Simulation summary

## TaMo<sub>2</sub>RuGe<sub>8</sub> (Pm, no. 6), neutral Ge vacancy (site 4 of 8), 24-site supercell, all Δμ = 0 relative to the elemental phases
PBEsol results
formation enthalpy: 3.1 eV

## La<sub>2</sub>Pd<sub>6</sub>B (P-3m1, no. 164), neutral Pd antisite on the La site, 27-site supercell, all Δμ = 0 relative to the elemental phases
r2SCAN results
formation enthalpy: 2.8 eV

## V<sub>2</sub>FeNiSn<sub>2</sub> (I-42d, no. 122), neutral Ni vacancy, 24-site supercell, all Δμ = 0 relative to the elemental phases
HSE06 results
remark: doubtful: it includes the strain energy of another functional's geometry
formation enthalpy: 2.2 eV

## CaLa<sub>2</sub>Bi<sub>9</sub> (P4/mmm, no. 123), neutral La vacancy, 24-site supercell, all Δμ = 0 relative to the elemental phases
r2SCAN results
remark: doubtful
formation enthalpy: 3.2 eV

## MnFeAl<sub>2</sub> (Fm-3m, no. 225), neutral Al vacancy, 32-site supercell, all Δμ = 0 relative to the elemental phases
PET-OMat-S (machine-learned potential) results
formation enthalpy: 2.1 eV

## CdHg3ZnTe5 (Cm), neutral Hg vacancy (site 1 of 3), 30-atom cell, from the pure elements
PBEsol results
remark: doubtful
formation enthalpy: 1.4 eV

## CaMg<sub>2</sub>Rh (Cmcm, no. 63), neutral Mg vacancy, 32-site supercell, all Δμ = 0 relative to the elemental phases
HSE06 results
remark: doubtful: it includes the strain energy of another functional's geometry
formation enthalpy: 1.7 eV

## AgAlSnTe<sub>4</sub> (I-4, no. 82), neutral Ag antisite on the Al site, 35-site supercell, all Δμ = 0 relative to the elemental phases
r2SCAN results
remark: doubtful: it includes the strain energy of another functional's geometry
formation enthalpy: 2.1 eV